DFT results

| Formula | Space group | Functional | Remark | E_mix (ref. CdHgSSe and CdHgTeSe, both R3m) [meV/atom] |
|---|---|---|---|---|
| Cd2Hg2TeSSe2 | Pm | PBE+D3 | doubtful: it includes the strain energy of another functional's geometry | 8.275 |
| Cd₄Hg₄TeS₃Se₄ | R3m, #160 | DFT-PBEsol | - | 7.109 |